First-principles data

Within r²SCAN-D4/SMD//B3LYP-D4 with 12 explicit outer waters, the aqueous equilibrium [As(C6H4O2)(OH)4]⁻ + C6H6O2 ⇌ [As(C6H4O2)2(OH)2]⁻ + 2 H2O (ligand, in any protonation state: catecholate) (remark: not checked against measurements, and ωB97M-V/SMD's mean absolute error on binding constants is 2.5 log units) is found to have a log Keq at 25 °C of 5.0.

Within ωB97M-V/C-PCM//B3LYP-D4 with no outer waters, the uptake of one C4H6O6 molecule by [WO(OH)3(H2O)2](aq) to produce [WO(C4H4O6)(OH)(H2O)](aq) with loss of 3 H2O (ligand, in any protonation state: L-tartrate) (remark: not checked against measurements, and ωB97M-V/SMD's mean absolute error on binding constants is 9.3 log units) is found to have a log Keq at 25 °C of 2.7.

Within DLPNO-CCSD(T)/CBS//B3LYP-D4 plus ωB97M-V/SMD solvation with no outer waters, the aqueous equilibrium [Pt(OH)4(H2O)2] + C2H5NO2 ⇌ [Pt(C2H4NO2)(OH)3(H2O)] + 2 H2O (ligand, in any protonation state: glycinate) (remark: not checked against measurements, and ωB97M-V/SMD's mean absolute error on binding constants is 9.3 log units) is found to have a log Keq at 25 °C of 18.4.

the substitution step from [NbO(C2H4NO2)(OH)2(H2O)] + C2H5NO2 to [NbO(C2H4NO2)(C2H5NO2)(OH)2] + H2O in water (ligand, in any protonation state: glycinate) was studied in r²SCAN-D4/SMD//B3LYP-D4 with 12 explicit outer waters (remark: not checked against measurements, and ωB97M-V/SMD's mean absolute error on binding constants is 2.5 log units), where its log Keq at 25 °C equals 1.3.

the uptake of one C2H2O4 molecule by [RuO(OH)4](aq) to produce [RuO2(C2O4)(H2O)](aq) with loss of 2 H2O (ligand, in any protonation state: oxalate) was studied in ωB97M-V/C-PCM//B3LYP-D4 with no outer waters (remark: not checked against measurements, and ωB97M-V/SMD's mean absolute error on binding constants is 9.3 log units), where its log Keq at 25 °C equals -4.2.

Within r²SCAN-D4/SMD//B3LYP-D4 with no outer waters, Te(HO2)(OH)3 + H2O2 = Te(HO2)2(OH)2(H2O) (aqueous) (ligand, in any protonation state: peroxide) (remark: not checked against measurements, and ωB97M-V/SMD's mean absolute error on binding constants is 9.3 log units) is found to have a log Keq at 25 °C of -0.5.

the aqueous equilibrium [Zr(OH)2(H2O)6]²⁺ + C3H6O3 ⇌ [Zr(C3H4O3)(H2O)6]²⁺ + 2 H2O (ligand, in any protonation state: L-lactate) was studied in r²SCAN-D4/SMD//B3LYP-D4 with 12 explicit outer waters (remark: not checked against measurements, and ωB97M-V/SMD's mean absolute error on binding constants is 2.5 log units), where its log Keq at 25 °C equals 6.8.

Within ωB97M-V/SMD//B3LYP-D4 with no outer waters, Ge(OH)4 + C7H6O3 = Ge(C7H5O3)(OH)3(H2O) (aqueous) (ligand, in any protonation state: salicylate) (remark: not checked against measurements, and ωB97M-V/SMD's mean absolute error on binding constants is 9.3 log units) is found to have a log Keq at 25 °C of -5.3 and a standard reaction Gibbs energy at 25 °C of 30.2 kJ/mol.